{"compound": "Mg6HgGa2", "space_group": "P-62m", "method": "r2SCAN meta-GGA", "crystal density [g/cc]": 4.45, "cohesive energy (E_coh) [eV atom⁻¹]": 1.98, "DOS at E_F [per eV per atom]": 0.426}